DFT results

Ir3DyB2 (P6/mmm, #191), (10-10)-oriented surface | r²SCAN | surface energy 2.32 J/m²
PtKGe2As (I4mm, #107), (101)-oriented surface | r2SCAN+rVV10 | surface energy 0.79 J/m²
Ni2Si (I4/mmm, #139), (103)-oriented surface, NM calculation | PBE | surface energy 1.65 J/m²
Tl2RbF3 (C2/c, #15), (150)-oriented surface | r2SCAN+rVV10 (remark: perhaps lowered by a distortion) | surface energy 0.22 J/m²
RhOs2YB2 (Cmmm, #65), (010)-oriented surface | r²SCAN | surface energy 2.26 J/m²
LaBi2 (I4/mmm), (100) surface | r2SCAN+rVV10 | surface energy 0.67 J/m²
matlockite-type BaClF (P4/nmm, #129), (001)-oriented surface | vdW-DF-cx | surface energy 0.33 J/m²
SnLaLi (F-43m, #216), (110)-oriented surface | PBE | surface energy 0.57 J/m²
La3SnB (Pm-3m), (100) surface | r2SCAN+rVV10 | surface energy 0.92 J/m²
RuLu2Li (Fm-3m, #225), (111)-oriented surface | r2SCAN+rVV10 | surface energy 1.36 J/m²
BiAuCa (F-43m, #216), (331)-oriented surface | r²SCAN | surface energy 0.77 J/m²
Ag11Sb (Cmcm, #63), (100)-oriented surface | r²SCAN | surface energy 0.72 J/m²